Crystal; Space group; System; Theory; Remark; Result
Zr2CN; P6_3/mmc; -; BEEF-vdW; -; density of states within about 0.2 eV of the Fermi level 0.374 states/eV per atom
Ag2P2O7; C2/m; -; DFT-r2SCAN; doubtful: the gap is so narrow that the bands may be crossed or inverted; computed smallest direct gap 0.299 eV
Ru-Pt-Ga compound RuPtGa2; P4/mmm; -; DFT (LDA); doubtful; mean Fermi velocity 5.228 10⁵ m/s
lithium vanadium osmium germanide LiVOsGe; F-43m; -; PET-MAD-S 1.6 (machine-learned potential); -; formation energy -0.3 eV per atom
Ga2BP3; P3m1; -; TPSSh; -; computed smallest direct gap 1.609 eV
ZrGe2O6; P-31m; +2.25% shear strain between [11-20] and [0001]; DFT-HSE06; -; computed band gap 5.3 eV
rhodium gallium sulfide RhGaS; Pmn2_1; -; GAM; -; electron effective mass 0.77 electron masses
Mg4Te3S; P-43m; -; DFT-r2SCAN; -; volume 31 Å³ per atom
Al3NiPtPdZr3; P-6; -; DFT-PBEsol; -; formation energy -0.8 eV per atom
VRh2Cu; Ama2; -; PET-OMat-S (machine-learned potential); -; lowest optical phonon at the zone centre (negative if imaginary) 76.03 cm⁻¹
NiCaAsN; P4/nmm; -; DFT (LDA); -; volume 14 Å³ per atom
Ba-Mg compound Ba5Mg; P-62m; -; DFT-r2SCAN; -; computed band gap 0.0 eV
Sc-Cu-Zn compound ScCu2Zn; Fm-3m; -; DFT-HSE06; -; "density of states within about 0.2 eV of the Fermi level 0.504 states/eV per atom; mean Fermi velocity 6.043 10⁵ m/s"
Ba2SrSc; Pmmm; -; DFT-r2SCAN; -; "density of states within about 0.2 eV of the Fermi level 1.418 states/eV per atom; mean Fermi velocity 2.209 10⁵ m/s; Drude plasma energy (mean over directions) 2.429 eV; resistivity times mean free path, ρλ (mean over directions) 27.25 10⁻¹⁶ Ω m²"
Mg3Zn2O5; Immm; at 4 GPa; DFT-PBEsol; -; computed band gap 2.7 eV
strontium aluminum fluoride SrAlF6; Fm-3m; -; RPA@r2SCAN; -; formation energy -3.3 eV per atom